Computed values

Formula, System, Theory, Remark, Result
amorphous In-Ga-O with In:Ga = 1:5, "O atom (neighbours Ga at 1.78 Å (which has 4 O), Ga at 1.85 Å (5 O), Ga at 2.03 Å (5 O)), defect-free, quenched sample 3, 1 eV broadening, energy scale calibrated to ZnO's measured peak", LAK with a full core hole on r²SCAN geometries, such values missed their lab check; a learned potential made the glass, O K-edge absorption onset at a cross section of 0.25 Mb 532.60 eV; center of gravity of the O K-edge absorption from 528 to 548 eV 538.99 eV; 1st peak energy in O K-XANES (of 4 peaks) 535.2 eV; O K-edge absorption peak energy (2nd of 4 peaks) 537.5 eV; position of the 3rd of 4 oxygen K-edge X-ray absorption peaks 540.9 eV; O K-edge NEXAFS peak position (4th of 4) 544.9 eV
amorphous In-Ga-Zn oxide (In:Ga:Zn = 4:2:3), "O atom (of a hydroxyl; neighbours Zn at 1.98 Å (which has 4 O), In at 2.17 Å (5 O), In at 2.58 Å (5 O); H at 0.982 Å; 0.98 Å from the defect) at interstitial H (charge +1; as a hydroxyl; nearest metals Zn at 2.5 Å, In at 2.6 Å, In at 2.9 Å, In at 3.1 Å and Ga at 3.2 Å), 1 eV broadening, energy scale calibrated to ZnO's measured peak", r²SCAN with a full core hole, such values missed their lab check; a learned potential made the glass, O K-edge absorption onset at a cross section of 0.25 Mb 533.31 eV; center of gravity of the O K-edge absorption from 528 to 548 eV 539.18 eV; 1st peak energy in O K-XANES (of 2 peaks) 534.9 eV; O K-edge absorption peak energy (2nd of 2 peaks) 537.9 eV
a-InGaZnO (In:Ga:Zn = 2:1:3), "O atom (neighbours Ga at 1.85 Å (which has 4 O), Zn at 2.06 Å (3 O), In at 2.12 Å (5 O), Zn at 2.16 Å (4 O); 2.47 Å from the defect) at an O vacancy (charge 0; the missing O was bonded to 1 Ga and 2 Zn; nearest metals Ga at 1.4 Å, Zn at 1.5 Å, Zn at 2.1 Å, Zn at 3.1 Å and In at 3.5 Å), 1 eV broadening, energy scale calibrated to ZnO's measured peak", LAK with a full core hole on r²SCAN geometries, such values missed their lab check; a learned potential made the glass, O K-edge absorption onset at a cross section of 0.25 Mb 531.82 eV; center of gravity of the O K-edge absorption from 528 to 548 eV 538.65 eV; 1st peak energy in O K-XANES (of 3 peaks) 534.8 eV; O K-edge absorption peak energy (2nd of 3 peaks) 537.5 eV; position of the 3rd of 3 oxygen K-edge X-ray absorption peaks 540.7 eV
amorphous In-Zn-O with In:Zn = 2:1, "O atom (neighbours Zn at 1.83 Å (which has 3 O), Zn at 1.97 Å (5 O), In at 2.04 Å (4 O); 2.59 Å from the defect) at an O vacancy (charge +2; the missing O was bonded to 1 In and 3 Zn; nearest metals Zn at 1.9 Å, Zn at 2.3 Å, Zn at 2.4 Å, In at 2.5 Å and In at 3.3 Å), 1 eV broadening, energy scale calibrated to ZnO's measured peak", r²SCAN with half a core hole, such values missed their lab check; a learned potential made the glass, O K-edge absorption onset at a cross section of 0.25 Mb 531.25 eV; center of gravity of the O K-edge absorption from 528 to 548 eV 538.52 eV; 1st peak energy in O K-XANES (of 4 peaks) 533.1 eV; O K-edge absorption peak energy (2nd of 4 peaks) 536.1 eV; position of the 3rd of 4 oxygen K-edge X-ray absorption peaks 541.6 eV; O K-edge NEXAFS peak position (4th of 4) 544.7 eV
amorphous Ga-Zn-O with Ga:Zn = 1:5, "O atom (neighbours Ga at 1.85 Å (which has 4 O), Zn at 1.91 Å (4 O), Zn at 1.93 Å (4 O)), defect-free, quenched sample 2, 1 eV broadening, energy scale calibrated to ZnO's measured peak", r²SCAN with a full core hole, such values missed their lab check; a learned potential made the glass, O K-edge absorption onset at a cross section of 0.25 Mb 532.28 eV; center of gravity of the O K-edge absorption from 528 to 548 eV 538.86 eV; 1st peak energy in O K-XANES (of 3 peaks) 533.9 eV; O K-edge absorption peak energy (2nd of 3 peaks) 537.1 eV; position of the 3rd of 3 oxygen K-edge X-ray absorption peaks 545.0 eV
a-InGaZnO (In:Ga:Zn = 1:3:2), "O atom (neighbours Zn at 1.87 Å (which has 4 O), Zn at 1.97 Å (4 O), In at 2.03 Å (5 O); 3.18 Å from the defect) at an O vacancy (charge +2; the missing O was bonded to 2 In and 2 Zn; nearest metals In at 2.0 Å, In at 2.2 Å, Zn at 2.7 Å, Zn at 3.2 Å and Zn at 3.7 Å), 1 eV broadening, energy scale calibrated to ZnO's measured peak", r²SCAN with half a core hole, such values missed their lab check; a learned potential made the glass, O K-edge absorption onset at a cross section of 0.25 Mb 531.11 eV; center of gravity of the O K-edge absorption from 528 to 548 eV 538.67 eV; 1st peak energy in O K-XANES (of 3 peaks) 533.9 eV; O K-edge absorption peak energy (2nd of 3 peaks) 538.0 eV; position of the 3rd of 3 oxygen K-edge X-ray absorption peaks 543.6 eV
amorphous Ga-Zn oxide (Ga:Zn = 5:1), "O atom (neighbours Ga at 1.88 Å (which has 4 O), Ga at 1.89 Å (4 O), Ga at 1.91 Å (4 O)), defect-free, quenched sample 5, 1 eV broadening, energy scale calibrated to ZnO's measured peak", r²SCAN with a full core hole, such values missed their lab check; a learned potential made the glass, O K-edge absorption onset at a cross section of 0.25 Mb 533.28 eV; center of gravity of the O K-edge absorption from 528 to 548 eV 538.58 eV; 1st peak energy in O K-XANES (of 3 peaks) 535.2 eV; O K-edge absorption peak energy (2nd of 3 peaks) 538.4 eV; position of the 3rd of 3 oxygen K-edge X-ray absorption peaks 545.4 eV
a-InGaZnO (In:Ga:Zn = 1:4:1), "O atom (neighbours Ga at 1.83 Å (which has 5 O), Ga at 1.86 Å (4 O), Zn at 2.06 Å (5 O)), defect-free, quenched sample 1, 1 eV broadening, energy scale calibrated to ZnO's measured peak", r²SCAN with a full core hole, such values missed their lab check; a learned potential made the glass, O K-edge absorption onset at a cross section of 0.25 Mb 532.45 eV; center of gravity of the O K-edge absorption from 528 to 548 eV 538.72 eV; 1st peak energy in O K-XANES (of 2 peaks) 534.5 eV; O K-edge absorption peak energy (2nd of 2 peaks) 539.9 eV
a-InGaZnO₄ cooled at a rate of 3 × 10¹² K/s, "O atom (neighbours Ga at 1.77 Å (which has 4 O), In at 2.01 Å (5 O)), defect-free, quenched sample 7, 1 eV broadening, energy scale calibrated to ZnO's measured peak", LAK with a full core hole on r²SCAN geometries, such values missed their lab check; a learned potential made the glass, O K-edge absorption onset at a cross section of 0.25 Mb 530.63 eV; center of gravity of the O K-edge absorption from 528 to 548 eV 538.23 eV; 1st peak energy in O K-XANES (of 2 peaks) 533.3 eV; O K-edge absorption peak energy (2nd of 2 peaks) 538.5 eV
amorphous In-Ga-O with In:Ga = 3:1, O atom (of those within 4 Å) whose 1s level changes most at an O vacancy (charge 0), LAK with a full core hole on r²SCAN geometries, such values missed their lab check; a learned potential made the glass; some sites may ionize in a larger cell; some sites aren't minima in HSE06; some sites include a lasting rearrangement of the glass, "O K-edge XAS onset energy averaged over 28 sites (at a cross section of 0.25 Mb, broadened by 1 eV, aligned to the experimental ZnO peak) 531.37 eV; photon energy at which the O K-edge absorption cross-section rises to 0.25 Mb (lowest of 28 sites, 1 eV broadening, calibrated on the experimental ZnO peak) 529.79 eV; 28-site maximum of the O K-shell photoabsorption threshold Eth (0.25 Mb crossing, 1 eV smearing, calibrated to the experimental ZnO peak position) 532.19 eV; O K-edge NEXAFS onset scatter (1σ, N = 28 sites) 0.50 eV; O K-edge absorption onset averaged over the 10 sites bonded to 2 In and 1 Ga (0.25 Mb threshold, 1 eV broadening, calibrated to the measured ZnO peak) 531.43 eV; O K-edge absorption onset averaged over the 3 sites bonded to 2 In and 2 Ga (0.25 Mb threshold, 1 eV broadening, calibrated to the measured ZnO peak) 531.61 eV"
amorphous Ga-Zn-O with Ga:Zn = 1:2, "O atom (neighbours Zn at 1.88 Å (which has 4 O), Zn at 1.91 Å (3 O), Zn at 1.93 Å (4 O)), defect-free, quenched sample 4, 1 eV broadening, energy scale calibrated to ZnO's measured peak", r²SCAN with half a core hole, such values missed their lab check; a learned potential made the glass, O K-edge absorption onset at a cross section of 0.25 Mb 531.70 eV; center of gravity of the O K-edge absorption from 528 to 548 eV 538.62 eV; 1st peak energy in O K-XANES (of 4 peaks) 534.1 eV; O K-edge absorption peak energy (2nd of 4 peaks) 535.7 eV; position of the 3rd of 4 oxygen K-edge X-ray absorption peaks 541.5 eV; O K-edge NEXAFS peak position (4th of 4) 543.7 eV
amorphous Ga-Zn oxide (Ga:Zn = 2:1), "O atom (neighbours Ga at 1.85 Å (which has 4 O), Ga at 1.85 Å (4 O), Zn at 2.02 Å (4 O)), defect-free, quenched sample 4, 1 eV broadening, energy scale calibrated to ZnO's measured peak", LAK with a full core hole on r²SCAN geometries, such values missed their lab check; a learned potential made the glass, O K-edge absorption onset at a cross section of 0.25 Mb 532.27 eV; center of gravity of the O K-edge absorption from 528 to 548 eV 538.79 eV; 1st peak energy in O K-XANES (of 3 peaks) 534.2 eV; O K-edge absorption peak energy (2nd of 3 peaks) 538.3 eV; position of the 3rd of 3 oxygen K-edge X-ray absorption peaks 546.3 eV